First-principles data

Calculations on the neutral sodium vacancy (site 2 of 2) in Al4 Li1 Na3 O8 (C2) (32-site supercell, all Δμ = 0 relative to the elemental phases) with r2SCAN yield a formation energy of 4.65 eV.
Calculations on a neutral Ca vacancy in CaB6 (Pm-3m) (56-atom cell, B-rich) with PBEsol yield a formation energy of 2.47 eV.
Calculations on the neutral lead vacancy in tetragonal PbTiO3 (P4mm) (30-site supercell, all Δμ = 0 relative to the elemental phases) with PBEsol yield a formation energy of 4.13 eV.
Calculations on the neutral strontium vacancy in Al1 Ge1 Sr1 (P-6m2) (24-site supercell, all Δμ = 0 relative to the elemental phases) with SCAN (remark: doubtful: it includes the strain energy of another functional's geometry) yield a formation energy of 2.56 eV.
Calculations on a neutral interstitial oxygen atom in Au1 Pd1 (R-3m) (32-site supercell, μ_Pd at the Pd-rich limit) with PBE (remark: doubtful) yield a formation energy of 1.26 eV.
With PBEsol, we obtain for a neutral nitrogen self-interstitial in rock-salt HfN (Fm-3m) (32-site supercell, μ_Hf at the Hf-rich limit) (remark: doubtful) a formation energy of 6.94 eV.
With TPSS, we obtain for a neutral Pt vacancy in 1T-PtSe2 (P-3m1) (27-atom cell, Pt-rich) (remark: doubtful: it includes the strain energy of another functional's geometry) a formation energy of 1.80 eV.
With r2SCAN, we obtain for the neutral magnesium vacancy in Au3 Mg2 (P-3m1) (30-site supercell, μ_Mg at the Mg-rich limit) a formation energy of 1.90 eV.
With PBE, we obtain for a neutral interstitial oxygen atom in C2 Si1 Zr1 (R3m) (28-site supercell, all Δμ = 0 relative to the elemental phases) (remark: doubtful: it includes the strain energy of another functional's geometry) a formation energy of -2.09 eV.
Calculations on a neutral gold-on-indium antisite in Au1 In1 O2 (R-3m) (28-site supercell, all Δμ = 0 relative to the elemental phases) with LDA (remark: doubtful: it includes the strain energy of another functional's geometry) yield a formation energy of 5.08 eV.
With r2SCAN, we obtain for a neutral silver-on-sodium antisite (site 1 of 2) in Ag1 Na3 S2 (Ibam) (24-site supercell, all Δμ = 0 relative to the elemental phases) a formation energy of 1.97 eV.
Calculations on the neutral nitrogen vacancy (site 3 of 3) in Al1 N4 Sc3 (Pmmm) (in-plane biaxial strain of +0.75%, (100) orientation (pseudocubic {110}), 32-atom simulation cell, elemental phases as reference) with PET-OMAD-S (machine-learned potential) yield a formation energy of 4.25 eV.
Calculations on a neutral O vacancy (site 1 of 4) in Al2SiO5 (Pnnm) (32-atom cell, from the pure elements) with PBE yield a formation energy of 5.81 eV.
Calculations on the neutral aluminum vacancy (site 3 of 4) in Al5 Ga3 Sb8 (Cm) (32-site supercell, all Δμ = 0 relative to the elemental phases) with PBE (remark: doubtful) yield a formation energy of 2.19 eV.
Calculations on a neutral hydrogen self-interstitial in Cs1 H4 Rb3 (Pm-3m) (32-site supercell, all Δμ = 0 relative to the elemental phases) with r2SCAN (remark: doubtful: it includes the strain energy of another functional's geometry) yield a formation energy of 1.19 eV.
Calculations on the neutral magnesium vacancy in half-Heusler MgAuSn (24-site supercell, all Δμ = 0 relative to the elemental phases) with PET-MAD-S 1.6 (machine-learned potential) yield a formation energy of 1.92 eV.